formula; space group; method; result
PtGeO4; Cmmm; HSE06; calculated least direct gap 1.25 eV
orthorhombic AlCl₃; Fddd; HSE06; calculated least direct gap 6.53 eV
monoclinic ZnAg₄P₁₂; P2₁; r2SCAN; calculated least direct gap 1.03 eV
tetragonal CuAgB₂S₄; I4̄; HSE06; "calculated least direct gap 3.04 eV; calculated band gap with spin-orbit coupling 2.90 eV"